Formula, Symmetry, Theory, Result
orthorhombic K₂Fe(SO₄)F₃, Pbcn, r²SCAN+U, elastic tensor component C11 52.9 GPa; elastic tensor component C12 27.0 GPa; elastic tensor component C13 14.6 GPa; elastic tensor component C22 53.6 GPa; elastic tensor component C23 14.1 GPa; elastic tensor component C33 78.3 GPa
orthorhombic Hf₂Zr₃In, Pmc2₁, DFT-r2SCAN, In 5p PDOS per atom integrated over occupied states 2.4; normalized first moment of the occupied In 5p projected density of states about EF -2.54 eV
orthorhombic Pb₂SnS₄, Cmmm, r²SCAN+rVV10, closest Sn–S contact distance 2.57 Å; closest Pb–S contact distance 2.93 Å
ZnTcF6, P-31c, DFT-r2SCAN, E above hull 6 meV/atom; E_coh 4.14 eV per atom; mass density 4.59 g/cm^3
Ba2CaPt2, P4/mbm, DFT-r2SCAN, closest Ca–Pt contact distance 3.15 Å; closest Ba–Pt contact distance 3.16 Å
orthorhombic Ti₂Co₃Ir₃, Pmmm, DFT-r2SCAN, largest sphere-integrated spin magnetisation 1.60 μB
Rb2Nd2NpS6, C2/m, r²SCAN+rVV10, total magnetic moment μ_tot excluding 4f electrons 0.00 μB per formula unit
rhombohedral La₂Mg₁₆In, R3m, DFT-r2SCAN, worst-axis resistivity scaling figure of merit ρ0 × λ 35.6 ×10⁻¹⁶ Ω m²
tetragonal BaAu₄Ge₃, P4/mmm, DFT-r2SCAN, Ba 5p PDOS per atom integrated over occupied states 6.0; normalized first moment of the occupied Ba 5p projected density of states about EF -13.45 eV; Au 5d PDOS per atom integrated over occupied states 9.7; normalized first moment of the occupied Au 5d projected density of states about EF -4.68 eV; Ge 4s PDOS per atom integrated over occupied states 1.7; normalized first moment of the occupied Ge 4s projected density of states about EF -8.52 eV
La7CuBr12, R-3, r²SCAN+rVV10, average Bader volume of La 24.4 Å3; average Bader volume of Cu 32.0 Å3; average Bader volume of Br 39.5 Å3
monoclinic RaYbF₅, C2/c, DFT-r2SCAN, calculated min. direct gap 1.21 eV; calculated band gap with SOC 0.88 eV
tetragonal MnFeIr₂, P4/mmm, DFT-r2SCAN, Mn-site μ_spin magnitude (incl. SOC) 3.45 μB; Fe-site μ_spin magnitude (incl. SOC) 3.27 μB; Ir-site μ_spin magnitude (incl. SOC) 0.42 μB; total spin moment (SOC included) 0.56 μB per formula unit
hexagonal LiAcSi, P6₃/mmc, DFT-r2SCAN, perceptual lightness L* 72; colour parameter a* 4; CIELAB yellow-blue coordinate b* 10; chroma C* 11
monoclinic Er₄I₅, C2/m, r²SCAN+rVV10, closest Er–I contact distance 3.06 Å
Rb3Np2O5F2, I4/mmm, DFT-r2SCAN, electron density-of-states effective mass 4.2 mₑ; conduction-band effective DOS at room temperature 2.2e+20 per cm³; splitting between the lowest CB and the next like-spin CB 0.00 eV; absolute energy difference between the majority- and minority-spin conduction band edges 0.62 eV; hole eff. mass 8.5 mₑ; density-of-states mass md* for holes 6.5 mₑ
tetragonal Ta₂Pd₉Au, P4/mmm, DFT-r2SCAN, tantalum 5d density of states at the Fermi energy per eV per tantalum atom 0.31; palladium 4d density of states at the Fermi energy per eV per palladium atom 0.10; gold 5d density of states at the Fermi energy per eV per gold atom 0.18